Calculated properties

Formula & Symmetry & Case & Theory & Volume [Å³/atom] \\
\hline
CaMgMo2N6 & P1, No. 1 & +1% biaxial strain in the (010) plane & PET-OMAD-S (machine-learned potential) & 14.0 \\